DFT results

Sr2Rh2Cu (Immm)
functional: r2SCAN meta-GGA
stiffness coefficient c11: 118 GPa
stiffness coefficient c12: 72.0 GPa
stiffness coefficient c13: 29.0 GPa
stiffness coefficient c22: 145 GPa
stiffness coefficient c23: 45.9 GPa
stiffness coefficient c33: 101 GPa

Au (gold) (I4/mmm)
functional: r2SCAN meta-GGA
perceptual lightness L*: 82
color coordinate a*: 9
b* (CIELAB color): 9
CIELAB chroma C*: 13